V_O–N complex near the interface of SiO2 with Si(001), model 2, d_int = 0.8 Å (in Si, from interface #1) | TASK (remark: one site in one model; includes a wider rearrangement of the stack; its depth differs with its charge; the same calculation in HSE06 missed its lab check) | Fermi energy relative to the Si VBM at which charge states +1 and 0 are equally stable: 0.32 eV | Fermi energy relative to the Si VBM at which charge states 0 and -1 are equally stable: 0.68 eV